Computed values

Q: What does vdW-DF-C09 give for neutral interstitial hydrogen (Hᵢ) in SnTiBa₂O₆ (#225) (simulation box of 40 atoms) (remark: doubtful: the moment doesn't fit the electron count, so bands are partly filled on this k-mesh)?
A: The net spin moment of the cell is 0.840 μB and the largest spin moment on one atom is 0.448 μB.

Q: What does hybrid DFT (HSE06) give for the (100) surface of Ga2Al3O8 (C2/m) (9.0 Å film) (remark: doubtful: it includes the strain energy of another functional's geometry)?
A: The surface energy is 1.06 J/m2.

Task: estimate the DFT (r2SCAN) result for sulfur on the chlorine site (S_Cl) in CuSr₂O₂Cl₂ (#139) (substitution level 1/10).
Answer: lattice constant a 3.963 Å, lattice constant c 15.73 Å, mean distance from the doped site to its 14 nearest neighbours 3.251 Å and change in volume per atom -0.135 %

Q: What does r²SCAN+rVV10 give for niobium on the zirconium site (Nb_Zr) in MoZrSi₄C₆ (#25) (substitution level 1/4)?
A: The density of states within about 0.4 eV of the Fermi level is 0.208 states/eV per atom.

Task: estimate the vdW-DF2 result for a (010) slab of CoFeSi (#62) (d_slab = 7.4 Å).
Answer: density of states within about 0.2 eV of the Fermi level 0.916 states/eV per atom, spin polarisation near the Fermi level -26.79 % and largest spin moment on one atom 2.275 μB

Task: estimate the DFT (r2SCAN) result for a (010) slab of PdScP (#62) (d_slab = 7.6 Å).
Answer: surface energy 1.78 J/m2

Task: estimate the vdW-DF-C09 result for VZnO₃ (#2) (remark: doubtful: it includes the strain energy of another functional's geometry).
Answer: formation energy -2.06 eV/atom

Task: estimate the HISS result for indium on the lead site (In_Pb) in PbClBr (#62) (substitution level 1/8).
Answer: calculated widest gap near the Fermi level 1.683 eV, calculated gap between filled and empty levels 1.508 eV, net spin moment of the cell 1 μB and largest spin moment on one atom 0.397 μB